Calculated properties

Crystal	System	Theory	Remark	C_Q (e²qQ/h) of ⁶⁷Zn [MHz]
glassy InGaZnO4	Zn atom (bonded to 4 O; 3.24 Å from the defect) at interstitial H (charge -1; as a hydroxyl; nearest metals Zn at 2.4 Å, Zn at 2.4 Å, Zn at 2.5 Å, In at 2.7 Å and Ga at 2.8 Å)	LAK on r2SCAN geometries	such values missed their lab check; a learned potential made the glass; metals trap two of the electrons, and in HSE06 such forms are almost never as stable as charge +1; includes a lasting rearrangement of the glass	28.0